Crystal & Case & Functional & Remark & Core-level O 1s binding-energy shift (relative to the same atom without the defect) [eV] \\
\hline
amorphous HfO$_2$ on an amorphous In$_3$GaZn$_2$O$_8$ substrate & O atom (bonded to 1 H at 0.98 Å, 1 Zn at 1.99 Å and 1 Hf at 2.12 Å; bonded to the added H; 0.1 Å into the amorphous HfO2 from the interface) at an O vacancy with added 2 H (charge +4; at the interface) in a stack & HSE06 ΔSCF & atoms' shifts narrowly missed their lab check; one small model of the interface; includes a wider rearrangement of the stack; the passivant doesn't stay bonded at the defect & 2.37 \\